Simulation summary

We ran DFT-r2SCAN on BiMn(AsO4)2 [Imm2] and found that its formation enthalpy is -1.37 eV per atom. We ran r2SCAN+rVV10 on trigonal La$_3$N$_2$ [P$\bar{3}$m1, #164] and found that its formation enthalpy is -1.29 eV per atom. We ran DFT-r2SCAN on orthorhombic Ga$_2$MnBa$_4$S$_6$F$_4$ [Cmce, #64] and found that its formation enthalpy is -2.51 eV per atom. We ran r2SCAN+rVV10 on monoclinic NiTeSe$_4$ [C2/m, #12] and found that its formation enthalpy is -0.07 eV per atom. When a random mixed crystal of GdFe$_{0.25}$Ni$_{0.75}$O$_3$ [Pnma, #62] is calculated with r2SCAN+U, the formation enthalpy is -2.53 eV per atom. We ran DFT-r2SCAN on a random mixed crystal of Cr$_3$Ge$_{0.75}$Ir$_{0.25}$ [Pm$\bar{3}$n, #223] and found that its formation enthalpy is 0.01 eV per atom. When orthorhombic Hf$_5$C$_4$N [Immm, #71] is calculated with DFT-r2SCAN, the formation enthalpy is -1.30 eV per atom. We ran r2SCAN+rVV10 on monoclinic NpGeBr$_6$ [C2/m, #12] and found that its formation enthalpy is -1.21 eV per atom.